Computed values

M'-ytterbium tantalate by r²SCAN => ρ 9.73 g cm⁻³, energy relative to the most stable decomposition products -57 meV/atom, E_coh 6.92 eV atom⁻¹
ThAl4C4 (I4/m) by LDA => ρ 5.91 g cm⁻³, electronic density of states at the Fermi level N(EF) 0.083 per eV per atom
sodium orthotantalate (Na3TaO4) (P2/c) by GGA-PBE => ρ 5.19 g cm⁻³, energy relative to the most stable decomposition products -77 meV/atom, E_coh 5.27 eV atom⁻¹
LaMoAsO (P4/nmm) by r²SCAN => ρ 7.21 g cm⁻³, energy relative to the most stable decomposition products -16 meV/atom, E_coh 5.79 eV atom⁻¹, electronic density of states at the Fermi level N(EF) 0.34 per eV per atom